Computed values

Formula & Symmetry & System & Functional & Electron band mass [m_e] \\
\hline
trigonal Hf2S7Se3Zr3 & P3m1, no. 156 & - & r²SCAN+D3(BJ) & 0.61 \\
monoclinic Br5RbZn2 & C2, no. 5 & - & HSE06 & 0.38 \\
tetragonal Ba4Hf3Se10 & I4/mmm, no. 139 & - & r²SCAN+D3(BJ) & 0.23 \\
orthorhombic AlGaN5Sc3 & Imm2, no. 44 & - & LDA & 0.33 \\
CdH2 & Pbcn & - & vdW-DF3-opt2 & 0.24 \\
baddeleyite-type NOTa & - & - & r²SCAN+SOC & 0.90 \\
orthorhombic HfO5Y2 & Cmcm, no. 63 & (001)-plane biaxial strain: -1.2% & PBEsol & 0.50 \\
Pb4Bi4Se5Te5 & Pm & - & r2SCAN & 0.23 \\